Calculated properties

At the PBEsol on r2SCAN+rVV10 geometries level, a (001) superlattice composed of the perovskites CaTiO3 and CaHfO3 ((m, n) = (1, 1) cation planes, stress σ = 0, SG P21, apc ≤ bpc) (remark: not checked against measurements) shows a mean Born effective charge of Hf along a of 5.57 e, a mean Born effective charge of Hf along b of 5.68 e, a mean Born effective charge of Hf along c of 6.38 e, a mean Born effective charge of O along a of -2.76 e, a mean Born effective charge of O along b of -2.79 e and a mean Born effective charge of O along c of -2.84 e.